1. NaScSi2O6 (C2/c): DD-r2SCANH computed VBM–CBM gap 9.2 eV
2. T-yttrium tantalate (I4₁/a): r2SCAN crystal density 7.49 g cm⁻³, E_compound − E_competing phases 15 meV per atom, cohesive energy 7.45 eV per atom; vs lab value: YTaO4 (phase not stated): density = 7.5 g/cm³ (Nb-activated phosphor)